First-principles data

* Si$_{4}$O$_{5}$N$_{2}$ on a Si(001) substrate, Si dangling bond (backed by three Si, a centre of the Pb family) with added F near the interface, depth in Si = 0.9 Å, relative to interface 1: HSE06 hybrid DFT (remark: one site in one model; shallow levels aren't counted; a lower structure may be missing) most stable charge state over the full Si bandgap 0.00 e
* interstitial H in the HfO$_{2}$/Si(001) interface region, 2.2 Å into the amorphous HfO2 from interface 1, the upper (001) face of Si against HfO2, bonded to 1 O at charge +1, bonded to 1 Hf + 1 Si at charge -1: r2SCAN meta-GGA (remark: one site in one model; shallow levels aren't counted) most stable charge state over the full Si bandgap 1 e
* Si dangling bond (backed by three O) with added SH near the interface of SiO2 on Si(001), distance from interface 1 into the amorphous SiO$_{2}$: 3.1 Å: r2SCAN meta-GGA (remark: one site in one model; shallow levels aren't counted; a lower structure may be missing) most stable charge state over the full Si bandgap 0.00 e
* interstitial O near the interface of HfO2/SiO2 on Si(110), 0.7 Å into the amorphous SiO2 from interface 3, the second interface of SiO2 with HfO2, bonded to 1 Hf + 1 O at charge 0, bonded to 3 Hf at charge -2: TASK (remark: one site in one model; shallow levels aren't counted; the defect moves or rebonds away from this site; its depth differs with its charge) most stable charge state over the full Si bandgap -2 e